Calculated properties

Compound	Symmetry	System	Theory	Remark	Result
NiP₂S₄	C2/m, no. 12	fixed NiV₂S₄ cell	revPBE	-	density of states N(E) averaged over approximately EF ± 0.2 eV 0.412 states/eV per atom
ordered Ta₀.₅Nb₀.₅C	Pmm2, no. 25	-	PET-OMat-S (machine-learned potential)	-	ΔHf -0.19 eV atom⁻¹
Sc2YAlSb4	Pmmm	at 5 GPa	PBEsol	-	density of states N(E) averaged over approximately EF ± 0.2 eV 0.272 states/eV per atom
Mn₂CoNi	P2/m, no. 10	under biaxial strain of +2.4% in the (001) plane	SevenNet-0 (machine-learned potential)	-	energy difference ΔE with respect to the unstrained lattice 9.292 meV atom⁻¹; mean biaxial stress (tension positive) 5.169 GPa
NaAlSi	P4/nmm, no. 129	under biaxial strain of +0.75% in the (001) plane	LDA	-	density of states N(E) averaged over approximately EF ± 0.2 eV 0.140 states/eV per atom; energy difference ΔE with respect to the unstrained lattice 0.687 meV atom⁻¹; mean biaxial stress (tension positive) 0.823 GPa
AgAsO₂	C2/m, no. 12	-	AM05	-	calculated energy band gap 1.78 eV
IrCo₂NiSi₈	R3m, no. 160	-	PET-OMat-S (machine-learned potential)	without LO-TO splitting	top zone-centre optical mode 372 1/cm
LiSbTe2	P-3m1	-	MACE-MPA-0 (machine-learned potential)	-	lowest optical phonon frequency at Γ (imaginary shown as negative) 66.86 1/cm